- Pt2AgIn2 [P4/mbm]: r2SCAN zz component of the Pt electric-field-gradient tensor in its principal axis system -7.94 ×10²¹ V/m², ηQ(Pt) 0.31
- Fe2Pt3 [Fdd2, no. 43]: r²SCAN+SOC Fe orbital moment for magnetization along the b axis 0.073 μB, orbital contribution to the Fe magnetic moment with spins oriented along the a axis 0.081 μB
- Y2Ru4IrB4 [Fmmm]: r2SCAN zz component of the Ir electric-field-gradient tensor in its principal axis system -22.9 ×10²¹ V/m², ηQ(Ir) 0.76, abs(CQ) for Ir 452 MHz, highest NQR transition frequency for Ir 247 MHz
- SrFeCoSi2 [I-4m2, no. 119]: r²SCAN+SOC μ_orb of Fe (spins ∥ c) 0.031 μB, μ_orb of Co (spins ∥ c) 0.040 μB, orbital contribution to the Fe magnetic moment with spins oriented along the a axis 0.066 μB, orbital contribution to the Co magnetic moment with spins oriented along the a axis 0.035 μB
- Sb(0001) on a NaCl(001) substrate: r²SCAN+rVV10 interface distance d_int 3.28 angstrom
- Ba3Hf2O7 [I4/mmm], Ba on Hf's site, in the growth that favours it most: r²SCAN with HSE06 band edges E_form (EF at midgap) 2.62 eV
- Ag6W3O8(TeO3)4 [C2/c, no. 15], niobium at the tungsten position (Nb_{W}), 8f site at (0.16, 0.31, 0.34), in equilibrium with the host's decomposition products: r²SCAN with HSE06 band edges (remark: further charges may be stable) formation energy E_f of the defect with charge +1 for a Fermi level at the top of the valence band 1.75 eV, formation energy E_f of the defect with charge 0 for a Fermi level at the top of the valence band 0.97 eV, formation energy E_f of the defect with charge -1 for a Fermi level at the top of the valence band 2.00 eV
- CdIn4Sb4Se [R3m], holes: HSE06+SOC (S²σ/τ)_max at room temperature subject to abs(S) ≥ 100 μV/K 2.0 ×10¹⁰ W/(m K² s), (S²σ/τ)_max at T = 600 K subject to abs(S) ≥ 100 μV/K 3.4 ×10¹⁰ W/(m K² s), (S²σ/τ)_max at T = 900 K subject to abs(S) ≥ 100 μV/K 13 ×10¹⁰ W/(m K² s)
- Ca5Ge2Sb [I4/mcm, no. 140]: r2SCAN Ge–Ge nearest-neighbor distance 2.66 angstrom, dNN(Ca–Ge) 3.08 angstrom, dNN(Ca–Sb) 3.33 angstrom
- Co(O2)F2 [P2/c, no. 13]: r²SCAN+U+rVV10 shifted to the HSE06 gap optical permittivity ε_opt 2.20, double refraction for 589 nm light 0.087
- Ta3Nb4Au [Pmmm, no. 47], 197Au Mössbauer effect: r2SCAN electric quadrupole splitting at the gold nucleus 1.76 mm/s, zz component of the Au electric-field-gradient tensor in its principal axis system 15.9 ×10²¹ V/m², ηQ(Au) 0.49
- LaNbSi [P4/nmm, no. 129]: r2SCAN mean atomic volume 23.4 A^3/atom
- TeF4 [P212121]: r²SCAN+rVV10 square root of the per-axis mean-square displacement (MSD) of Te at 0 K 0.039 angstrom, square root of the per-axis mean-square displacement (MSD) of F at 0 K 0.071 angstrom
- Mn2Co2RhIrAl2 [P-4m2, no. 115]: r²SCAN+SOC μ_orb of Mn (spins ∥ c) 0.049 μB, μ_orb of Ir (spins ∥ c) -0.051 μB, Mn orbital moment for magnetization along [110] 0.048 μB
- ZnSb(001)/Ba2TiO4(001) stack: r²SCAN+rVV10 with HSE06 band edges valence-band offset (ZnSb minus Ba2TiO4) 4.10 eV, conduction-band offset (ZnSb minus Ba2TiO4) -1.09 eV
- In0.4375Al0.4375Ga0.125P/GaAs heterostructure, (001) orientation, at the in-plane lattice constant of GaAs: HSE06+SOC conduction-band offset (GaAs minus In0.4375Al0.4375Ga0.125P) -0.222 eV